Calculated properties

* zinc-blende cadmium monosulfide (F-43m, #216), point defect Gd(Cd), 1 out of 16: PET-OMat-S (machine-learned potential) energy of substitution -2.53 eV